r2SCAN+D3(BJ) predicts that a 2D sheet of BiBr3 in C2/m, #12 (1 layer thick) has a ⟨d_NN⟩ of 2.879 Å, a thickness t measured between outermost atomic centres of 3.333 Å and an a-axis lattice constant of 7.175 Å.
GGA-PBE gives a selenium substitutional on bromine (Se_Br) in CsK3Br4 in Im-3m, #229 (12.5% Se doping) a total spin magnetic moment of the cell of 1 μB and a highest spin moment of any atom of 0.335 μB.
r²SCAN predicts that the (010) surface of CdP4 in P21/c (10.2 Å film) (remark: doubtful: it includes the strain energy of another functional's geometry) has a surface energy σ of 0.87 J/m^2.
GGA-PBEsol gives ZrSiO4 in C2, #5 an average distance d_avg from Zr to the 4 nearest atoms of 1.946 Å.